r2SCAN+rVV10 predicts that a surface N atom (bonded to 5 Ti, and to Si of the adsorbate; 0.1 Å above the adsorbate-free surface's top heavy atom) beside intact adsorbed SiCl2 on clean TiN(100) (coverage 0.86 per nm²) has a d_min(N–Ti) of 2.19 Å, a distance from N to its farthest bonded Ti neighbor of 2.31 Å and a N–Si bond length to the adsorbate of 1.80 Å.